Simulation summary

crystal & symmetry & case & method & result \\
\hline
NiIrSi & F-43m & - & r2SCAN & volume 13.4 A^3/atom \\
orthorhombic AgPdO$_3$ & No. 65 & - & r2SCAN & volume 11.8 A^3/atom \\
tetragonal IrZnIn$_2$ & No. 136 & temperature: 600, bands: hse06, carriers: holes, doping: 19 & AMSET without the carriers' screening of phonons (r2SCAN's bands fitted to HSE06's, with spin-orbit coupling) & S (AMSET, p = 10¹⁹ cm⁻³, T = 600 K) 400 μV K⁻¹; maximum p-type power factor at 600 K from AMSET 52.3 μW/(cm K²); (S²σ)_max for hole doping along the highest-PF axis (AMSET, T = 600 K) 67.9 μW/(cm K²); AMSET p-type PF_best/PF_worst at 600 K and the optimal doping for the best axis 3.2; dimensionless figure of merit at 600 K, optimized over hole concentration, for an assumed phonon thermal conductivity 1.42 \\
ScTiN2 & R-3m & - & PBEsol & net spin moment 0.00 μB/atom \\